The band of the antisymmetric Hf-Cl stretch of Cl bonded to Hf (2 modes per cell) at the reacting site after the step O-H* + HfCl4 → O-HfCl3* + HCl on α-quartz SiO2(0001) with a geminal silanol density of 9.7 nm⁻² (1.4 nm² cell) was studied in r2SCAN+rVV10 (remark: such values missed their lab check in r2SCAN+rVV10; the product may have lower forms; less sure, as it couples to atoms that were held), where its min. harmonic freq. in the band equals 342 1/cm, its maximum harmonic wavenumber among the band's modes equals 373 1/cm, its harmonic frequency ω seen with the IR field perpendicular to the surface plane equals 350 1/cm and its IR frequency in the harmonic approximation, with the E-field along the surface equals 370 1/cm.
One impact of a neutral 5 eV H atom on clean amorphous InGaZnO4 surface (incident along the normal, aimed at a point 0.1 Å from the highest In atom, on a line that passes 1.69 Å from O at the top and 0.10 Å from In 1.2 Å below the top, slab at 0 K, at the moment of the greatest force on the projectile) was studied in r2SCAN molecular dynamics (remark: one trajectory, not a mean; a learned potential made the glass), where its force acting on the projectile equals 22.6 eV/Å, its distance r from the incident particle to the nearest In atom equals 1.18 angstrom, its instantaneous penetration depth of the projectile from the topmost host atom (negative above it) equals 0.01 angstrom and its E_k(projectile) equals 0.04 eV.
an added Ir atom in a-AlN (charge +3, Fermi level at mid-gap, mean over cells' lowest sites) was studied in HSE06 on r2SCAN geometries (remark: not checked against measurements; a learned potential made the glass; charge or spin leaves the guest in some cells), where its E_sol (ref. free Ir atom) equals -1.68 eV.
[La(C6H4O2)(OH)(H2O)4] dissolved in water (distorted pentagonal bipyramidal, singlet, ligand bound by 2 phenolic O; ligand, in any protonation state: catecholate) was studied in B3LYP-D4/C-PCM with no outer waters, where its O–H bond length for the most positively charged H equals 0.971 angstrom, its vibrational zero-point energy equals 499.7 kJ/mol and its CN(La) equals 7.
the tetragonal polymorph of Hf0.5Zr0.5O2 (P42/nmc) with titanium replacing 12.5% of the host cations (clamped to the polar phase's (111) plane at -2% biaxial strain, in its own lowest orientation, one quasi-random Hf14Zr14Ti4O64 cell) was studied in r2SCAN (remark: not checked against measurements; the tetragonal cell is distorted, and is tetragonal only on average), where its average high-frequency dielectric constant ε_∞ equals 5.01.
the aqueous-phase conversion of [Mn(H2O)6]³⁺ to [Mn(C4H4O6)(H2O)4]⁺ by uptake of C4H4O6²⁻ and loss of 2 H2O (ligand, in any protonation state: L-tartrate) was studied in r2SCAN-D4/SMD//B3LYP-D4 with 12 explicit outer waters (remark: the same calculation in ωB97M-V/SMD missed its lab check; the method's mean absolute error on like measurements is 2.9 log units), where its log10 of the complex formation constant at 25 °C equals 11.2.
The reaction Si-O + HBr → Si-Br + H-O of one molecule with one Si-O bond in amorphous MgSiO3 (at one 1.73 Å bond picked as typical, with the attacked Si bonded to 4 O, and the leaving O to 2 Si and 1 Mg at angles of 120° and 132° to the bond) was studied in r2SCAN+rVV10 (remark: a learned potential made the glass; other bonds change too; the molecule falls apart with no barrier), where its zero-point energy correction to the reaction energy (relative to the free gas and the empty glass) equals 0.16 eV.
the reaction NH3* → NH2* + H* on Ir(111) precovered with 1.9 (Cp) per nm² (1.61 nm² cell) was studied in r2SCAN+rVV10//rev-vdW-DF2 (remark: the same calculation in rev-vdW-DF2 missed its lab check on clean surfaces' barriers; the layer has a lower arrangement that the search missed; any barrier to entering the layer is left out), where its apparent activation energy relative to the gas-phase reactant equals 0.11 eV.
The Ca_Hf–C_O complex in monoclinic hafnium oxide [P2_1/c] (charge 0, spin 1, on the O site with 3 Hf at a mean 2.08 Å, about C1 symmetry, nucleus: O with 3 Hf at 2.13 to 2.19 Å and 1 Ca at 2.36 Å, 2.79 Å from the atom with the most spin) was studied in DD-PBE0 on HSE06 geometries, where its ¹⁷O Fermi contact term equals -6.75 MHz, its uniaxial hyperfine constant b of the oxygen-17 nucleus (A∥ = a + 2b) equals -2.03 MHz, its ¹⁷O nuclear quadrupole coupling e²Qq/h equals 1.38 MHz and its site spin magnetisation (Voronoi-cell integration) equals 0.033 electrons.
Within r2SCAN+rVV10//rev-vdW-DF2, atomic W on Si-terminated tetragonal WSi2(112) with 4.8 CH per nm² preadsorbed (1.24 nm² cell) (remark: the same calculation in rev-vdW-DF2 missed its lab check on clean surfaces; the layer rearranges into a higher form than its reference, and a lower one may exist) is found to have a formation energy against W(s) of 1.19 eV and a ΔE_ads relative to the clean surface (positive = weaker adsorption) of -0.34 eV.
Within DD-r2SCAN, the Mg_Si–Hf_Si complex in β-silicon nitride [P6_3/m] (in its lowest form at each charge) (remark: not checked against measurements) is found to have a relaxation volume in charge state -1 with the Fermi level at the valence band maximum of 19.5 Å3 and a trace of the relaxation volume tensor for q = -1, E_F at the CBM of 17.2 Å3.
Within RPBE//rev-vdW-DF2, *CH3CH2CH2 → *CH3CHCH2 + *H on Ni2Al3(10-11) (Al-terminated) (remark: not checked against measurements) is found to have a reaction energy relative to isolated adsorbed species, without coadsorbate interactions of -0.07 eV.
The reaction Si-C + HBr → Si-Br + H-C of one molecule with one Si-C bond in amorphous SiOCN with 11% H (modelled as Si40O40N18C10H14) (at one 1.84 Å bond picked as typical, with the attacked Si bonded to 1 O and 3 C, and the leaving C to 2 H and 2 Si at angles of 105°, 109° and 114° to the bond, with the molecule beside it, before it reacts) was studied in r2SCAN+rVV10 (remark: the glass is a bond-switching model), where its attacked-Si Bader charge equals 2.88 e, its QTAIM charge of the leaving C atom equals -1.49 e, its QTAIM charge of the molecule's Br atom equals -0.18 e and its Bader charge of the transferred hydrogen equals 0.19 e.
Within HSE06 on r2SCAN geometries, an O atom (bonded to 2 In and 1 Zn; 3.28 Å from the defect) at an O vacancy holding one H (charge +1; as H on metal; the missing O was bonded to 2 In and 2 Zn; nearest metals Zn at 1.9 Å, Zn at 1.9 Å, In at 2.1 Å, In at 2.5 Å and Zn at 3.7 Å) in amorphous 3:1:1 indium-gallium-zinc oxide (remark: such values missed their lab check; a learned potential made the glass) is found to have a ¹⁷O QCC (C_Q) of 3.74 MHz.
The point defect Ag_Ga in GaAs (gallium arsenide) (net spin 2 μB at charge 0 and 1 μB at charge -1) was studied in HSE06, where its (-/0) CTL above the VBM equals 0.31 eV and its (-/0) CTL below the CBM equals 1.04 eV. In the lab, GaAs (F-43m) shows a defect level above the valence band of 0.238 eV (for Ag, acceptor, substitutional on Ga site, luminescence).
Within rev-vdW-DF2//r2SCAN+rVV10, the reaction Ge-H* + WF6 → Ge-F* + WHF5 (ligand's swap with surface hydrogen) on H-saturated Ge(100)-(2×1) dimer surface, one H per dimer atom (1.28 nm² cell) (remark: not checked against measurements) is found to have a precursor-state adsorption energy before reaction (negative = bound) of -0.30 eV, an energy of reaction between isolated reactants and isolated products of 1.22 eV, an E_rxn with the gaseous product still adsorbed, relative to the separated reactants of 0.54 eV and an E_des of the gaseous product of 0.68 eV.